Crystal, Space group, System, Functional, Electron-phonon coupling constant λ, Electrons' mean free path at 300 K [nm]
CuAl7, P-1, on the lattice of AgAl7, PBEsol, 0.596, 9.919
trigonal BaSi2, P-3m1, -2.4% uniaxial strain along [11-20], PBEsol, 0.397, 8.191